Within DFT-r2SCAN, the Sr-Rh-Ga compound Sr2Rh2Ga (space group C2/c, monoclinic) is found to have an absorption cross section per unit volume of a small sphere in water from 400 to 700 nm of 19 μm²/μm³ and an absorption cross section per unit volume of a small sphere in water from 700 to 1350 nm of 6.6 μm²/μm³.
Within DFT-r2SCAN, IrAlSi (iridium aluminum silicide) (space group Amm2, orthorhombic) is found to have an absorption cross section per unit volume of a small sphere in water from 400 to 700 nm of 13 μm²/μm³ and an absorption cross section per unit volume of a small sphere in water from 700 to 1350 nm of 7.6 μm²/μm³.
Ti4V2Al3C3 (space group C2/c) was studied in DFT-r2SCAN, where its absorption cross section per unit volume of a small sphere in water from 400 to 700 nm equals 13 μm²/μm³ and its absorption cross section per unit volume of a small sphere in water from 700 to 1350 nm equals 5.7 μm²/μm³.
Within DFT-r2SCAN, CuAl2Se4 (copper aluminum selenide) (space group P-42m, tetragonal) is found to have an absorption cross section per unit volume of a small sphere in water from 400 to 700 nm of 2.9 μm²/μm³ and an absorption cross section per unit volume of a small sphere in water from 700 to 1350 nm of 17 μm²/μm³.
Within DFT-r2SCAN, ThP (space group Fm-3m) is found to have an absorption cross section per unit volume of a small sphere in water from 400 to 700 nm of 12 μm²/μm³ and an absorption cross section per unit volume of a small sphere in water from 700 to 1350 nm of 21 μm²/μm³.
the Sr-Mg-Ir compound SrMg4Ir2 (space group P42/mnm, tetragonal) was studied in DFT-r2SCAN, where its absorption cross section per unit volume of a small sphere in water from 400 to 700 nm equals 17 μm²/μm³ and its absorption cross section per unit volume of a small sphere in water from 700 to 1350 nm equals 5.2 μm²/μm³.
Within DFT-r2SCAN, the Mo-Be compound MoBe22 (space group Fd-3m, cubic) is found to have an absorption cross section per unit volume of a small sphere in water from 400 to 700 nm of 13 μm²/μm³ and an absorption cross section per unit volume of a small sphere in water from 700 to 1350 nm of 4.3 μm²/μm³.
Ir2AuZn4 (space group Cmmm) was studied in DFT-r2SCAN, where its absorption cross section per unit volume of a small sphere in water from 400 to 700 nm equals 21 μm²/μm³ and its absorption cross section per unit volume of a small sphere in water from 700 to 1350 nm equals 5.7 μm²/μm³.
Within DFT-r2SCAN, CuAsSe (space group P-3m1, trigonal) is found to have an absorption cross section per unit volume of a small sphere in water from 400 to 700 nm of 17 μm²/μm³ and an absorption cross section per unit volume of a small sphere in water from 700 to 1350 nm of 11 μm²/μm³.
Within DFT-r2SCAN, Ca2Rh5ZnB2 (space group P4/mbm) is found to have an absorption cross section per unit volume of a small sphere in water from 400 to 700 nm of 20 μm²/μm³ and an absorption cross section per unit volume of a small sphere in water from 700 to 1350 nm of 6.6 μm²/μm³.
the Li-Pd-Al compound LiPd2Al4 (space group R-3m, rhombohedral) was studied in DFT-r2SCAN, where its absorption cross section per unit volume of a small sphere in water from 400 to 700 nm equals 30 μm²/μm³ and its absorption cross section per unit volume of a small sphere in water from 700 to 1350 nm equals 1.5 μm²/μm³.
LaNiSi (lanthanum nickel silicide) (space group I41md, tetragonal) was studied in DFT-r2SCAN, where its absorption cross section per unit volume of a small sphere in water from 400 to 700 nm equals 20 μm²/μm³ and its absorption cross section per unit volume of a small sphere in water from 700 to 1350 nm equals 6.1 μm²/μm³.
Nb3Mo2Ru (space group Cmmm) was studied in DFT-r2SCAN, where its absorption cross section per unit volume of a small sphere in water from 400 to 700 nm equals 9.7 μm²/μm³ and its absorption cross section per unit volume of a small sphere in water from 700 to 1350 nm equals 3.0 μm²/μm³.
RaAsF (space group Cmcm) was studied in r2SCAN+rVV10, where its absorption cross section per unit volume of a small sphere in water from 400 to 700 nm equals 12 μm²/μm³ and its absorption cross section per unit volume of a small sphere in water from 700 to 1350 nm equals 4.1 μm²/μm³.
Within r2SCAN+rVV10, Au3Sn2Bi3 (space group Cmcm) is found to have an absorption cross section per unit volume of a small sphere in water from 400 to 700 nm of 9.5 μm²/μm³ and an absorption cross section per unit volume of a small sphere in water from 700 to 1350 nm of 2.5 μm²/μm³.
Sn4As3 (tin arsenide) (space group R-3m, rhombohedral) was studied in r2SCAN+rVV10, where its absorption cross section per unit volume of a small sphere in water from 400 to 700 nm equals 6.4 μm²/μm³ and its absorption cross section per unit volume of a small sphere in water from 700 to 1350 nm equals 1.8 μm²/μm³.
Within r2SCAN+rVV10, Y5Te4S (space group I4/mmm, tetragonal) is found to have an absorption cross section per unit volume of a small sphere in water from 400 to 700 nm of 23 μm²/μm³ and an absorption cross section per unit volume of a small sphere in water from 700 to 1350 nm of 12 μm²/μm³.
the Sr-Pd-Sn compound SrPd5Sn2 (space group Immm, orthorhombic) was studied in DFT-r2SCAN, where its absorption cross section per unit volume of a small sphere in water from 400 to 700 nm equals 24 μm²/μm³ and its absorption cross section per unit volume of a small sphere in water from 700 to 1350 nm equals 5.6 μm²/μm³.
Within DFT-r2SCAN, SrAuZn2Ge (strontium gold zinc germanide) (space group I4mm, tetragonal) is found to have an absorption cross section per unit volume of a small sphere in water from 400 to 700 nm of 13 μm²/μm³ and an absorption cross section per unit volume of a small sphere in water from 700 to 1350 nm of 8.3 μm²/μm³.
Within DFT-r2SCAN, LaPd2P2 (space group P4/nmm) is found to have an absorption cross section per unit volume of a small sphere in water from 400 to 700 nm of 17 μm²/μm³ and an absorption cross section per unit volume of a small sphere in water from 700 to 1350 nm of 8.2 μm²/μm³.
the Mg-Pd-Al compound MgPd2Al (space group P4/mmm, tetragonal) was studied in DFT-r2SCAN, where its absorption cross section per unit volume of a small sphere in water from 400 to 700 nm equals 37 μm²/μm³ and its absorption cross section per unit volume of a small sphere in water from 700 to 1350 nm equals 1.7 μm²/μm³.
Within r2SCAN+rVV10, WTe2 (space group C2/m) is found to have an absorption cross section per unit volume of a small sphere in water from 400 to 700 nm of 6.4 μm²/μm³ and an absorption cross section per unit volume of a small sphere in water from 700 to 1350 nm of 3.4 μm²/μm³.
Within r2SCAN+rVV10, La4BiSe3 (lanthanum bismuth selenide) (space group Pmmm, orthorhombic) is found to have an absorption cross section per unit volume of a small sphere in water from 400 to 700 nm of 16 μm²/μm³ and an absorption cross section per unit volume of a small sphere in water from 700 to 1350 nm of 22 μm²/μm³.
NiIr5Zn6 (space group Cmmm) was studied in DFT-r2SCAN, where its absorption cross section per unit volume of a small sphere in water from 400 to 700 nm equals 20 μm²/μm³ and its absorption cross section per unit volume of a small sphere in water from 700 to 1350 nm equals 6.2 μm²/μm³.
LaTh3N4 (lanthanum thorium nitride) (space group Cmmm, orthorhombic) was studied in DFT-r2SCAN, where its absorption cross section per unit volume of a small sphere in water from 400 to 700 nm equals 35 μm²/μm³ and its absorption cross section per unit volume of a small sphere in water from 700 to 1350 nm equals 10 μm²/μm³.
Within DFT-r2SCAN, the La-Y-Mg compound La2YMg3 (space group P4/mmm, tetragonal) is found to have an absorption cross section per unit volume of a small sphere in water from 400 to 700 nm of 20 μm²/μm³ and an absorption cross section per unit volume of a small sphere in water from 700 to 1350 nm of 4.7 μm²/μm³.
Within DFT-r2SCAN, the V-Cr-Fe compound V3CrFe2 (space group P4/mmm, tetragonal) is found to have an absorption cross section per unit volume of a small sphere in water from 400 to 700 nm of 9.1 μm²/μm³ and an absorption cross section per unit volume of a small sphere in water from 700 to 1350 nm of 5.0 μm²/μm³.
Within DFT-r2SCAN, Ho5S7 (holmium sulfide) (space group C2/m, monoclinic) is found to have an absorption cross section per unit volume of a small sphere in water from 400 to 700 nm of 2.7 μm²/μm³ and an absorption cross section per unit volume of a small sphere in water from 700 to 1350 nm of 11 μm²/μm³.
Within r2SCAN+rVV10, Bi2Sn3Te6 (bismuth tin telluride) (space group R3m, rhombohedral) is found to have an absorption cross section per unit volume of a small sphere in water from 400 to 700 nm of 9.1 μm²/μm³ and an absorption cross section per unit volume of a small sphere in water from 700 to 1350 nm of 3.1 μm²/μm³.
Y2AsP (space group R-3m, rhombohedral) was studied in DFT-r2SCAN, where its absorption cross section per unit volume of a small sphere in water from 400 to 700 nm equals 12 μm²/μm³ and its absorption cross section per unit volume of a small sphere in water from 700 to 1350 nm equals 4.0 μm²/μm³.
Within DFT-r2SCAN, the Mg-Ir-Cu compound Mg8Ir2Cu (space group C2/m, monoclinic) is found to have an absorption cross section per unit volume of a small sphere in water from 400 to 700 nm of 17 μm²/μm³ and an absorption cross section per unit volume of a small sphere in water from 700 to 1350 nm of 4.6 μm²/μm³.
Within DFT-r2SCAN, CaY3Zr2N6 (calcium yttrium zirconium nitride) (space group C2/m, monoclinic) is found to have an absorption cross section per unit volume of a small sphere in water from 400 to 700 nm of 6.2 μm²/μm³ and an absorption cross section per unit volume of a small sphere in water from 700 to 1350 nm of 21 μm²/μm³.